Calculations on GaN (P63mc) with Sn on 6.25% of the Ga sites (2.7×10²¹ cm⁻³) (periodic array of neutral dopants, at the undoped r2SCAN lattice) with DFT-r2SCAN (remark: not checked against measurements) yield a mean linear lattice strain if the cell were freed of 1.001 %, a lattice strain along c if the cell were freed of 1.240 %, a lattice strain perpendicular to c if the cell were freed of 0.881 %, a linear lattice strain per dopant density of 3.64 Å³ and a theoretical change in the band gap from the dopants' lattice strain alone of -0.213 eV. With DFT-HSE06, we obtain for Ge on C's site next to a vacancy of C in C (Fd-3m) (net spin 1 μB at charge -1 and 0 μB at charge -2) (remark: such values missed their lab check) a relaxation energy (charge -1, from the geometry of charge -2) of 0.05 eV, a Huang Rhys factor (charge -1, from the geometry of charge -2) of 0.55, an effective phonon energy (charge -1, along the -1/-2 configuration coordinate) of 99 meV, a relaxation energy (charge -2, from the geometry of charge -1) of 0.06 eV, a Huang Rhys factor (charge -2, from the geometry of charge -1) of 0.55 and an effective phonon energy (charge -2, along the -1/-2 configuration coordinate) of 101 meV. Calculations on InGaZnO₄:Si (R3m) at a doping concentration of 7.7×10²⁰ cm⁻³ (6.25% of Zn replaced) (host crystal with unmixed Ga and Zn layers at its undoped r2SCAN lattice constants, regularly spaced neutral dopants on sites with mirror symmetry only, without spin-orbit effects) with LAK on r2SCAN geometries (remark: not checked against measurements) yield a dopant scattering potential for electrons (rms matrix element times cell volume, between states 0.60 Å⁻¹ apart and 1.09 eV from the band edge) of 7 eV Å³. With rev-vdW-DF2, we obtain for the reaction Mo((CH3)3CN)* → Mo* + (CH3)3CN* on Mo/N-terminated β-Mo2N(001) (remark: the barrier may be too low, as DFT didn't follow the whole path) a Mo-N distance in the transition state (breaking bond) of 2.71 Å, a magnitude of the transition state's imaginary frequency (rigid slab) of 53 cm-1, a net Bader charge on the adsorbate in the transition state of -0.60 e and a zero-point correction to the forward barrier of 0.00 eV. With DFT (LDA), we obtain for monoclinic (P21/c) HfO2 with Y on 6.25% of the cation sites, Gd on 6.25% of the cation sites and compensating vacancies on 3.12% of the O sites (stress-free, one quasi-random Hf28Y2Gd2O62 cell) (remark: not checked against measurements) a mean optical permittivity of 4.85. Calculations on gaseous TiCl2(NH2)2 (name: diamidodichlorotitanium) with r2SCAN-D4//ωB97X-D3(BJ) (remark: not checked against measurements) yield a vertical ionization energy of 9.53 eV, an adiabatic ionization energy of 8.86 eV, a vertical electron affinity of 0.53 eV, an adiabatic electron affinity of 1.21 eV and an anion vertical detachment energy of 1.60 eV. Calculations on gaseous SiN⁻ (singlet, anion of: silicon mononitride) with ωB97X-D3(BJ) yield a zero-point energy of 0.077 eV and a harmonic wavenumber of 1243 cm-1. Calculations on the gas-phase dissociation SF5Br → SF5 + Br with PBE0-D3(BJ)//ωB97X-D3(BJ) (remark: not checked against measurements) yield a bond dissociation energy at 0 K of 1.80 eV. Calculations on the reaction AlMe2(OiPr) → AlMe(OiPr)* + Me* (AlMe2(OiPr) = isopropoxodimethylaluminium) on amorphous HfO2 with 6.7 OH per nm² (1.19 nm² cell) with r2SCAN+rVV10 (remark: this method missed its lab check on barriers; one patch of a glass that a learned potential made) yield a transition-state energy (relative to the separated reactants) of -1.98 eV. With transition-state theory on rev-vdW-DF2//r2SCAN+rVV10, we obtain for MoOF4 adsorbed on a full inhibitor layer of butanethiol (bound by BuSH → C4H9S* + ½ H2; 5.9 per nm²) on bare Mo(110) (1.54 nm² cell) (remark: not checked against measurements; it binds more strongly between the inhibitors; rates may be too high at low temperature; the adsorbed precursor is ionized, so this holds only at about one per cell; with estimated vibrations) a Arrhenius activation energy of molecular desorption (400 °C) of 0.90 eV, a log10 of the rate constant of molecular desorption in s⁻¹ (250 °C) of 7.3, a log10 of the rate constant of molecular desorption in s⁻¹ (400 °C) of 9.2 and a log10 of the rate constant of molecular desorption in s⁻¹ (550 °C) of 10.4. With rev-vdW-DF2 on r2SCAN+rVV10 geometries, we obtain for one triplet O2 molecule in a-SiO₂ with OH:Si = 1:6 (Si₃₆O₇₅H₆ cell) (permeation bottleneck of one glass cell, within a ring comprising 11 silicon and 11 oxygen atoms, nearest atom of the undisturbed matrix 1.69 Å from the centre, shortest contact 2.45 Å, O to O) (remark: not checked against measurements; the glass is a bond-switching model; the search can miss sites where the gas takes an electron or reacts) a barrier to permeation (highest point of the easiest path through the glass, relative to the free gas) of 0.93 eV and a barrier to diffusion (highest point of the easiest path through the glass, relative to the lowest site) of 1.21 eV. With ωB97M-V//ωB97X-D3(BJ), we obtain for the gas-phase dissociation GeCp(OH)⁻ (rearranged) → GeCp⁻ (rearranged) + OH (remark: not checked against measurements) a dissociation energy at 0 K of 4.02 eV. Calculations on a Ge_2Si≡Ge• centre near the interface of SiO₂ on relaxed Si₀.₂₅Ge₀.₇₅(001) (0.5 Å into the Si0.25Ge0.75 from interface 2, total charge 0, reaction: Ge• + H2 → Ge-H + H) with DFT-r2SCAN (remark: one path at one site in one model; the released atom ends up bonded, not free; more than one step, with one saddle converged; the same calculation in HSE06 missed its lab check) yield an energy of the transition state relative to the neutral dangling bond alone and H2 in the gas of 1.42 eV. Calculations on the homogeneous gas reaction in which MoOCl₄ and SiH₂I₂ swap ligands to yield MoOCl₃I and SiH₂ClI with transition-state theory with Eckart tunneling on CCSD(T)//ωB97X-D3(BJ) (remark: not checked against measurements; its basis overbinds saddles with such heavy atoms, so the barrier is probably too low) yield a log10 of the rate constant in cm³ molecule⁻¹ s⁻¹ (100 °C, high-pressure limit) of -24.8, a log10 of the rate constant in cm³ molecule⁻¹ s⁻¹ (200 °C, high-pressure limit) of -22.8, a log10 of the rate constant in cm³ molecule⁻¹ s⁻¹ (300 °C, high-pressure limit) of -21.5 and a log10 of the rate constant in cm³ molecule⁻¹ s⁻¹ (400 °C, high-pressure limit) of -20.5. Calculations on SiH4 adsorbed on Si(111), with one Cl on each top Si atom (coverage 0.87 per nm², intact) with RPBE-D3//r2SCAN+rVV10 (remark: not checked against measurements) yield an adsorption energy (negative if bound) of -0.14 eV. Calculations on an isolated pair of neutral Y and Re atoms (lowest electronic state found, the interaction energy over the bare nuclei's repulsion) with scalar-relativistic r2SCAN (remark: not checked against measurements; lacks spin-orbit coupling, which matters here) yield a screening function (1.8 Å apart) of 4.29e-05, a screening function (2 Å apart) of -7.51e-05 and a screening function (2.2 Å apart) of -0.000133. With PBEsol ΔSCF on r2SCAN+rVV10 geometries, we obtain for an As atom (bonded to 3 H, and to Ti of the surface) of intact adsorbed AsH3 on bare TiN(100) (coverage 0.86 per nm²) (remark: its lab check passed, but had no case like this; its calibration, in a metal, may not carry over) a core-level As 3d5/2 binding energy (from the Fermi level, calibrated to one measured line) of 43.57 eV. With harmonic transition-state theory on RPBE//rev-vdW-DF2, we obtain for the reaction CHC* → CH* + C* on Al/Sc-terminated Al3Sc(111) precovered with 13.8 N per nm² (supercell area of 1.16 nm²) (remark: the surface itself rearranges; the layer rearranges into a lower form than its reference; the layer has a lower arrangement that the search missed; the barrier may be too high, as the path starts above the reactants' lowest state; counts from the reactant's rearranged layer; the top may be too high, as its layer is in a higher form than the reactant's; the layer is metastable) a log10 of the forward rate constant in s⁻¹ (200 °C) of -20.5, a log10 of the forward rate constant in s⁻¹ (300 °C) of -14.8 and a log10 of the forward rate constant in s⁻¹ (400 °C) of -10.9. With DFT-PBEsol, we obtain for the Ta vacancy in tantalum disilicide (P6₂22) (remark: the same calculation in r2SCAN missed its lab check on diffusion in compounds; a lower path may exist) a migration barrier (in the basal plane) of 5.21 eV, an activation energy of diffusion, formation plus migration (in the basal plane, stoichiometric crystal at 300 °C) of 7.31 eV, a migration barrier (along c) of 5.21 eV and an activation energy of diffusion, formation plus migration (along c, stoichiometric crystal at 300 °C) of 7.31 eV. Calculations on an O atom (bonded to 2 In and 2 Zn; 3.62 Å from the defect) at interstitial H (charge -1; as a hydroxyl; nearest metals Zn at 2.4 Å, In at 2.5 Å, Zn at 2.6 Å, In at 2.6 Å and Zn at 2.8 Å) in amorphous In-Zn oxide (In:Zn = 1:3) with LAK on r2SCAN geometries (remark: such values missed their lab check; a learned potential made the glass; metals trap two of the electrons, and in HSE06 such forms are almost never as stable as charge +1; includes a lasting rearrangement of the glass) yield a quadrupole coupling C_Q of ¹⁷O of 1.15 MHz. With r2SCAN on r2SCAN+rVV10 geometries, we obtain for an O atom (in C2F3O2; bonded to C; accepting 2 H bonds from O) of the adsorbed product of the step OH* + CF3COOH → O2CCF3* + H2O on hydroxylated (111)-oriented MgO slab with 13.1 bridged OH groups per nm² (surface coverage 1.09 nm⁻²) (remark: the product may have lower forms) a Bader charge of O (ground state) of -1.19 e. With r2SCAN with HSE06 band edges, we obtain for a Bi dopant on a Ga site in Al₇GaN₈ (Cm) (ordered phase of the alloy, optimal growth conditions for incorporation, chemical potentials of 0 eV (Bi) and -0.27 eV (Ga) relative to their elemental references) (remark: not checked against measurements) a formation energy with Fermi level at valence band top (charge +1) of 2.94 eV, a formation energy with Fermi level at valence band top (charge 0) of 5.59 eV, a formation energy with Fermi level at valence band top (charge -1) of 10.46 eV, a formation energy with Fermi level at valence band top (charge -2) of 15.61 eV and a formation energy with Fermi level in mid gap of 5.56 eV. With PW6B95-D3(BJ)//ωB97X-D3(BJ), we obtain for the gas-phase reaction MoCl5 + Si(NH2)(OSiH3)3 → Mo(NH2)Cl4 + SiCl(OSiH3)3 (second reactant: a molecular model of an amino group on oxide; surface modeled: silicon oxynitride) (remark: not checked against measurements) an activation enthalpy at 298 K (from separated reactants, doublet path) of -1.1 kJ/mol. Calculations on the reaction BuCCH → C6H9* + H* (by C-H scission; BuCCH = 1-hexyne) on bare Ru(0001) (1.01 nm² cell) with r2SCAN+rVV10 yield a C-H distance at the transition state (a bond that the reaction breaks) of 1.57 Å, a lower bound on the transition state's imaginary frequency of 913 cm-1 and a zero-point correction to the transition-state energy (relative to the separated reactants) of -0.17 eV.